clean W(110) surface, surface W atom (bonded to 10 W, and to Si of the adsorbate; level with the adsorbate-free surface's top heavy atom) beside the adsorbed product of the step SiCl4 → SiCl3* + Cl*, coverage 0.88 per nm² by r2SCAN ΔSCF on r2SCAN+rVV10 geometries (remark: its lab check passed, but had no case like this; the product may have lower forms) -> core-level W 4f7/2 binding energy (from the Fermi level, calibrated to one measured line) 30.86 eV, core-level W 4f7/2 binding-energy shift (relative to the substrate's own line) -0.53 eV, initial-state part of the W 4f7/2 shift (relative to the substrate's own line) -0.46 eV, final-state (screening) part of the W 4f7/2 shift (relative to the substrate's own line) -0.07 eV
α-cristobalite SiO2(101) surface with 4.9 single silanol groups per nm², W atom (in Cl2H2O2W; bonded to 2 O and 2 Cl, and to 2 O of the surface) of the adsorbed product of the step O-WCl3(OH)* + H2O → O-WCl2(OH)2* + HCl (earlier: WCl5 binds at O-H and loses Cl as HCl, then H2O replaces the grafted group's Cl with OH, releasing HCl), coverage 0.61 per nm² by r2SCAN ΔSCF on r2SCAN+rVV10 geometries (remark: its lab check passed, but had no case like this; its calibration, in a metal, may not carry over; the product may have lower forms; about the mean of a spin-split line; less sure for a transition metal in a compound) -> core-level W 4f7/2 binding energy (from the vacuum level of the adsorbate-free surface, calibrated to one measured line) 41.08 eV